Computed values

Q: What does r²SCAN+rVV10 give for Pt adsorbed on free-standing single-layer 2H-MoTe2 (remark: the same atoms are lower as another defect; not checked against measurements)?
A: The binding energy of the free neutral atom to the sheet (positive if bound) is 3.64 eV.

Q: What does r²SCAN+rVV10 give for Li interstitial inside the layer of free-standing monolayer 2H-MoSe2 (remark: the same atoms are lower as another defect; not checked against measurements)?
A: The binding energy of the free neutral atom to the sheet (positive if bound) is -1.10 eV.

Task: estimate the DFT-HSE06 result for substrate-free 1L h-BN with one adsorbed W atom (remark: not checked against measurements).
Answer: binding energy of the free neutral atom to the sheet (positive if bound) 0.03 eV

Q: What does r²SCAN+rVV10 give for Ag adsorbed on free-standing single-layer 2H-MoS2 (remark: not checked against measurements)?
A: The binding energy of the free neutral atom to the sheet (positive if bound) is 0.87 eV.

Task: estimate the r²SCAN+rVV10 result for Si interstitial inside the layer of free-standing monolayer 2H-WSe2 (remark: the same atoms are lower as another defect; not checked against measurements).
Answer: binding energy of the free neutral atom to the sheet (positive if bound) 0.98 eV

Q: What does DFT-HSE06 give for an adatom of H on the S face on free-standing monolayer WSSe (Janus 2H) (remark: the same atoms are lower as another defect; not checked against measurements)?
A: The binding energy of the free neutral atom to the sheet (positive if bound) is 0.39 eV.

Q: What does r²SCAN+rVV10 give for an adatom of Br on free-standing monolayer 2H-WS2 (remark: not checked against measurements)?
A: The binding energy of the free neutral atom to the sheet (positive if bound) is 0.69 eV.

Task: estimate the rev-vdW-DF2 result for an interstitial Ga atom located within the sheet of suspended monolayer GaS (remark: the same atoms are lower as another defect; not checked against measurements).
Answer: binding energy of the free neutral atom to the sheet (positive if bound) -0.44 eV

Task: estimate the r²SCAN+rVV10 result for the H-adatom defect on free-standing monolayer GeSe in the puckered phase (remark: not checked against measurements).
Answer: binding energy of the free neutral atom to the sheet (positive if bound) 1.33 eV

Task: estimate the DFT-HSE06 result for an adatom of C on free-standing monolayer phosphorene (remark: the same atoms are lower as another defect; not checked against measurements).
Answer: binding energy of the free neutral atom to the sheet (positive if bound) 4.53 eV

Q: What does DFT-HSE06 give for Cl adatom on freestanding monolayer 1T-SnS2 (remark: not checked against measurements)?
A: The binding energy of the free neutral atom to the sheet (positive if bound) is 0.49 eV.

Task: estimate the r²SCAN+rVV10 result for an adatom of Bi on free-standing monolayer 1T-ZrS2 (remark: not checked against measurements).
Answer: binding energy of the free neutral atom to the sheet (positive if bound) 0.67 eV

Task: estimate the r²SCAN+rVV10 result for an adatom of Al on free-standing pentagonal monolayer PdSe2 (remark: depends on the cell's size; not checked against measurements).
Answer: binding energy of the free neutral atom to the sheet (positive if bound) 3.81 eV

Q: What does rev-vdW-DF2 give for an adatom of Ti on the S face on free-standing monolayer MoSSe (Janus 2H) (remark: not checked against measurements)?
A: The binding energy of the free neutral atom to the sheet (positive if bound) is 3.70 eV.

Task: estimate the DFT-HSE06 result for Cu adatom on freestanding monolayer 1T-HfS2 (remark: depends on the cell's size; not checked against measurements).
Answer: binding energy of the free neutral atom to the sheet (positive if bound) 2.00 eV

Q: What does rev-vdW-DF2 give for an interstitial Te atom located within the sheet of suspended monolayer GaTe (remark: the same atoms are lower as another defect; not checked against measurements)?
A: The binding energy of the free neutral atom to the sheet (positive if bound) is 1.35 eV.

Task: estimate the rev-vdW-DF2 result for Se adatom on freestanding monolayer 1T-ZrSe2 (remark: depends on the cell's size; not checked against measurements).
Answer: binding energy of the free neutral atom to the sheet (positive if bound) 2.18 eV

Task: estimate the DFT-HSE06 result for substrate-free 1L-InSe with one adsorbed O atom (remark: the same atoms are lower as another defect; not checked against measurements).
Answer: binding energy of the free neutral atom to the sheet (positive if bound) 2.61 eV

Q: What does DFT-HSE06 give for intralayer interstitial C in free-standing monolayer PtSe2 (1T phase) (remark: the same atoms are lower as another defect; not checked against measurements)?
A: The binding energy of the free neutral atom to the sheet (positive if bound) is 3.65 eV.

Q: What does DFT-HSE06 give for substrate-free 1L-GaSe with one adsorbed F atom (remark: the same atoms are lower as another defect; not checked against measurements)?
A: The binding energy of the free neutral atom to the sheet (positive if bound) is 2.20 eV.

Task: estimate the DFT-HSE06 result for an adatom of Se on free-standing monolayer 1T-HfSe2 (remark: depends on the cell's size; not checked against measurements).
Answer: binding energy of the free neutral atom to the sheet (positive if bound) 1.45 eV